| crystal | space group | system | method | remark | result |
|---|---|---|---|---|---|
| LaVMnP2 | I-4m2 | - | DFT-HSE06 | doubtful | density of states within about 0.2 eV of the Fermi energy 0.273 states/eV per atom; spin polarization near E_F 15.22 %; maximum spin magnetic moment on a single atom 3.624 Bohr magnetons |
| Mo2WN | P63/mmc | - | DFT (LDA) | - | density of states within about 0.2 eV of the Fermi energy 0.732 states/eV per atom |
| AlB2-type zirconium diboride | - | under uniaxial strain of +1% in the [0001] direction | DFT-r2SCAN | - | density of states within about 0.2 eV of the Fermi energy 0.102 states/eV per atom; energy relative to the unstrained structure 1.237 meV/atom; longitudinal stress in uniaxial tension (+) or compression (−) 3.905 GPa |
| Ta-Pt compound Ta3Pt2 | I4/mmm, #139 | with the lattice vectors of Ta3Au2 | TM | - | density of states within about 0.2 eV of the Fermi energy 0.755 states/eV per atom |
| Fe-Pd compound Fe2Pd | P-3m1, #164 | with the lattice vectors of Fe2Ni | HSE12 | - | density of states within about 0.2 eV of the Fermi energy 0.318 states/eV per atom; spin polarization near E_F -24.39 %; maximum spin magnetic moment on a single atom 3.428 Bohr magnetons |
| Al3PAs2 | Immm, #71 | - | DFT (LDA) | - | density of states within about 0.2 eV of the Fermi energy 0.363 states/eV per atom |
| Nb-Cr-Ru compound Nb2CrRu | Fm-3m, #225 | - | PBEsol+SOC | - | density of states within about 0.2 eV of the Fermi energy 0.495 states/eV per atom |
| Rh | Fm-3m | -1.2% uniaxial strain along [111] | TM | - | density of states within about 0.2 eV of the Fermi energy 1.304 states/eV per atom; mean magnitude of the group velocity on the Fermi surface 6.084 10⁵ m/s; energy relative to the unstrained structure 3.441 meV/atom; longitudinal stress in uniaxial tension (+) or compression (−) -6.545 GPa |
| SbS | P63/mmc, #194 | - | r2SCAN+rVV10 | - | density of states within about 0.2 eV of the Fermi energy 0.415 states/eV per atom; mean magnitude of the group velocity on the Fermi surface 9.284 10⁵ m/s |
| Mn-Cu compound MnCu5 | Cmmm, #65 | - | DFT-PBEsol | - | density of states within about 0.2 eV of the Fermi energy 0.441 states/eV per atom; spin polarization near E_F -36.09 %; VRH shear modulus G 60.17 GPa; Hill-averaged Young's modulus 159.9 GPa; maximum spin magnetic moment on a single atom 3.542 Bohr magnetons; Poisson's ratio (Hill) 0.329 |
| Nb2V3Mo | R-3m | -3% biaxial strain in the (0001) plane, other dimensions held | r2SCAN+SOC | doubtful: the average over energy may be far from the value at the Fermi level itself, and can even change the other way | density of states within about 0.2 eV of the Fermi energy 0.648 states/eV per atom |
| Au-Al compound AuAl8 | I4/mmm, #139 | -0.75% biaxial strain parallel to (100) | WC | - | density of states within about 0.2 eV of the Fermi energy 0.328 states/eV per atom |